{"compound": "amorphous InGaZnO4 of low density (5.53 g/cm³)", "system": "O atom (bonded to 1 In and 3 Zn at 1.99 to 2.20 Å), defect-free, quenched sample 4", "method": "r2SCAN with semicore states", "remark": "such values missed their lab check; a learned potential made the glass", "oxygen-17 quadrupolar coupling C_Q [MHz]": -1.71}